First-principles data

formula	symmetry	functional	result
MgFe2As2	P-4m2	r2SCAN meta-GGA	volume 19.9 A^3/atom
LiPa2Os4Sn	P4/mmm	HSE06, intrinsic part, bands filled at 300 K	spin Hall conductivity σ_SH from the HSE06 hybrid functional 249 ħ/e S/cm; HSE06 spin Hall conductivity with spin polarization parallel to the spin current 30 ħ/e S/cm